{"compound": "amorphous InGaZnO_x (In/Ga/Zn molar ratio 4/1/1)", "system": "O atom (bonded to 4 In; 2.71 Å from the defect) at an O vacancy holding two H (charge 0; as two H on metals; the missing O was bonded to 3 In and 1 Zn; nearest metals In at 2.1 Å, In at 2.1 Å, In at 2.1 Å, In at 3.3 Å and In at 3.8 Å)", "method": "LAK on r2SCAN geometries", "remark": "such values missed their lab check; a learned potential made the glass; includes a lasting rearrangement of the glass; the sign means little, as η is near 1", "quadrupole coupling C_Q of ¹⁷O [MHz]": 2.25}